Computed values

formula; symmetry; case; theory; result
Cd6SeSTe4; P3; -2.4% uniaxial strain along [1-100]; PET-OMAD-S (machine-learned potential); average volume per atom 31.2 Å³ per atom
TiTaO4; I-4m2; +2% uniaxial strain along [100]; MACE-MPA-0 (machine-learned potential); average volume per atom 12.5 Å³ per atom
BaH2; P63/mmc; -; GW (G₀W₀@PBE); calculated band gap E_g 3.07 eV
Ge5SnN8; R-3m, rhombohedral; -; SevenNet-l3i5+D3(BJ) (machine-learned potential); "G_Hill 125.2 GPa; E_VRH 314.3 GPa; elastic constant C11 394.4 GPa; elastic constant C12 132.6 GPa; elastic constant C13 114.9 GPa; elastic constant C33 409.5 GPa"